aqueous-phase [GaI2(H2O)4]+, singlet octahedral complex by B3LYP-D4/C-PCM with 12 explicit outer waters -> mean Ga–I bond distance 2.722 angstrom, mean Ga–O(water) bond distance 2.052 angstrom, count of donated hydrogen bonds to outer-sphere water 7, total number of HBs accepted from the outer solvating waters 3